DFT results

At the r²SCAN level, TaSi3C4 [P3m1] shows a density of states within about 0.4 eV of the Fermi level of 0.134 states/eV per atom.
According to GGA-PBEsol, C₃MoNbW [P6̄m2, no. 187] (P-6m2 order with 14% unlike pairs) has a density of states within about 0.4 eV of the Fermi level of 0.383 states/eV per atom and an energy relative to the P3m1 order of 2.835 meV/atom.
At the LDA+U level, Cr₂OSe [P4̄m2, no. 115] (no spin) shows a density of states within about 0.4 eV of the Fermi level of 0.653 states/eV per atom.
According to GGA-PBEsol, Mn3CuZn4 [Im-3m] (-3% biaxial strain in the (111) plane) has a density of states within about 0.4 eV of the Fermi level of 0.545 states/eV per atom and a largest spin moment on one atom of 3.120 μB.
At the GGA-PBE level, Mn₅Si₆V₅ [P31m, no. 157] (on the lattice of Nb5Mn5Si6) shows a density of states within about 0.4 eV of the Fermi level of 0.890 states/eV per atom, a spin polarisation near the Fermi level of -3.77 % and a largest spin moment on one atom of 3.043 μB.
According to DFT-LDA, Fe₃Mn₂Ni₇ [Fmmm, no. 69] has a density of states within about 0.4 eV of the Fermi level of 1.251 states/eV per atom, a spin polarisation near the Fermi level of -0.40 % and a largest spin moment on one atom of 2.512 μB.
According to SCAN, Hf₃NbO₈ [Cmmm, no. 65] has a density of states within about 0.4 eV of the Fermi level of 0.409 states/eV per atom.
According to optB88-vdW, N₂TaV [P6̄, no. 174] has a density of states within about 0.4 eV of the Fermi level of 0.227 states/eV per atom.
At the PBE+D3(BJ) level, S₂Se₆VW₃ [Pm, no. 6] shows a density of states within about 0.4 eV of the Fermi level of 0.259 states/eV per atom.
According to GGA-PBEsol, Al₂C₂Hf₃Ti [P3m1, no. 156] has a density of states within about 0.4 eV of the Fermi level of 0.346 states/eV per atom.
At the GGA-PBEsol level, MoNbW₂ [C2/m, no. 12] (C2/m order with 67% unlike pairs) shows a density of states within about 0.4 eV of the Fermi level of 0.445 states/eV per atom and an energy relative to the P2/m order of -1.032 meV/atom.
According to GGA-PBEsol, WMnCo2P2 [Pmn21] (+2% biaxial strain in the (100) plane) has a density of states within about 0.4 eV of the Fermi level of 0.729 states/eV per atom, a spin polarisation near the Fermi level of 3.63 %, a largest spin moment on one atom of 2.783 μB, an energy relative to the unstrained cell of 7.848 meV/atom and a mean in-plane stress, positive in tension of 5.501 GPa.
At the r²SCAN level, Ta2Al3C4 [P63/mmc] (+2% biaxial strain in the (11-20) plane, other dimensions held) shows a density of states within about 0.4 eV of the Fermi level of 0.137 states/eV per atom and a mean in-plane stress, positive in tension of 9.522 GPa.
According to GGA-PBE, CoAgCuPd [P3m1] (+2.4% biaxial strain in the (0001) plane) has a density of states within about 0.4 eV of the Fermi level of 0.812 states/eV per atom, a spin polarisation near the Fermi level of -59.75 % and a largest spin moment on one atom of 1.864 μB.
At the vdW-DF-C09 level, CuO [P4/nmm] (remark: doubtful: it relaxed to a cell whose proportions differ from the given one's by over 8%) shows a density of states within about 0.4 eV of the Fermi level of 0.521 states/eV per atom.
At the DFT-LDA level, NbO₈TaTiV [Cm, no. 8] shows a density of states within about 0.4 eV of the Fermi level of 0.410 states/eV per atom, a spin polarisation near the Fermi level of 48.07 % and a largest spin moment on one atom of 1.281 μB.
At the DFT-LDA level, Ge₂SbV [P3m1, no. 156] shows a density of states within about 0.4 eV of the Fermi level of 0.702 states/eV per atom.
According to revTPSS, PdFe2 [C2/m] (remark: not the ground state) has a density of states within about 0.4 eV of the Fermi level of 1.008 states/eV per atom and a largest spin moment on one atom of 2.377 μB.
At the r²SCAN level, CGeSi₁₄ [P3m1, no. 156] (-0.8% uniaxial strain along [11-20]) (remark: doubtful) shows a density of states within about 0.4 eV of the Fermi level of 0.057 states/eV per atom.
According to GGA-PBE, Ge₃HSr₅ [I4/mcm, no. 140] (remark: doubtful) has a density of states within about 0.4 eV of the Fermi level of 0.478 states/eV per atom.
According to GGA-PBE, AgCu4As3S4 [Pm] (at 8 GPa) has a density of states within about 0.4 eV of the Fermi level of 0.257 states/eV per atom.
At the GGA-PBEsol level, MoNi₈V₃ [C2/m, no. 12] shows a density of states within about 0.4 eV of the Fermi level of 0.805 states/eV per atom.
According to GGA-PBE, HfS₈Ta₂Zr [P422, no. 89] (remark: doubtful: the average over energy may be far from the value at the Fermi level itself, and can even change the other way) has a density of states within about 0.4 eV of the Fermi level of 0.559 states/eV per atom.
According to DFT-LDA, ordered NbAs₀.₅P₀.₅ [Cm, no. 8] (+2% uniaxial strain along [001]) has a density of states within about 0.4 eV of the Fermi level of 0.276 states/eV per atom, an energy relative to the unstrained cell of 4.540 meV/atom and a uniaxial stress, positive in tension of 4.467 GPa.
According to AM05, Na2PF [P3] (+1.5% uniaxial strain along [0001], other dimensions held) has a density of states within about 0.4 eV of the Fermi level of 0.392 states/eV per atom.
According to GGA-PBE, RuS₄Ta [P2₁/c, no. 14] has a density of states within about 0.4 eV of the Fermi level of 0.503 states/eV per atom.
According to GGA-PBEsol, Al₇Co₄CuRh₂ [Amm2, no. 38] (+1.8% shear strain between [100] and [010]) has a density of states within about 0.4 eV of the Fermi level of 0.443 states/eV per atom and an energy relative to the unstrained cell of 1.654 meV/atom.
At the PBE+D3(BJ) level, BiNbTe₄ [P2₁/m, no. 11] (at 2 GPa) shows a density of states within about 0.4 eV of the Fermi level of 0.575 states/eV per atom.
At the r2SCAN+rVV10 level, Cu4Zn4AsP3 [P-43m] (-1.5% biaxial strain in the (001) plane) shows a density of states within about 0.4 eV of the Fermi level of 0.057 states/eV per atom and a mean in-plane stress, positive in tension of -1.696 GPa.
At the PBE+D3(BJ) level, Se₄SnTa [P3̄m1, no. 164] (remark: doubtful) shows a density of states within about 0.4 eV of the Fermi level of 0.553 states/eV per atom.
At the GGA-PBEsol level, WSiC2 [Pm] shows a density of states within about 0.4 eV of the Fermi level of 0.361 states/eV per atom.
According to GGA-PBE, Ti2NbW3Al10 [P4mm] (+1.5% biaxial strain in the (110) plane) has a density of states within about 0.4 eV of the Fermi level of 0.500 states/eV per atom.